Calculated properties

[PET-OMat-S (machine-learned potential)] ordered Cd₀.₆Zn₀.₄Te (R3m) (remark: without LO-TO splitting): highest Γ-point phonon frequency = 176 cm^-1
[HSEsol] LaHg₃Al (I4mm), under biaxial strain of -1% in the (001) plane: theoretical band gap = 0.0 eV